Computed values

Q: What does rev-vdW-DF2 give for TiBr4* → TiBr3* + Br* on Si-terminated C54-TiSi2(111) (8.8 preadsorbed Si/nm²) (cell cross-section 1.36 nm^2)?
A: The TS Ti···Br distance (bond cleavage) is 2.82 angstrom, the magnitude of the imaginary frequency at the transition state in the rigid-slab approximation is 46 cm-1, the q_Bader(ads) at the TS is -0.29 e and the zero-point vibrational energy correction to the forward reaction barrier is -0.01 eV.

Q: What does rev-vdW-DF2 give for TiBr4* → TiBr3* + Br* on N/Ti-terminated TiN(100)?
A: The TS Ti···Br distance (bond cleavage) is 4.06 angstrom, the magnitude of the imaginary frequency at the transition state in the rigid-slab approximation is 27 cm-1, the q_Bader(ads) at the TS is -0.85 e and the zero-point vibrational energy correction to the forward reaction barrier is -0.01 eV.

Q: What does rev-vdW-DF2 give for the surface reaction TiBr4(ads) + AlH2(ads) → AlH2Br(ads) + TiBr3(ads) on Al-terminated Al3Ti(110)?
A: The TS Ti···Br distance (bond cleavage) is 3.54 angstrom, the Br-Al separation at the saddle point for the nascent bond is 2.48 angstrom, the magnitude of the imaginary frequency at the transition state in the rigid-slab approximation is 35 cm-1, the q_Bader(ads) at the TS is -1.91 e and the zero-point vibrational energy correction to the forward reaction barrier is -0.01 eV.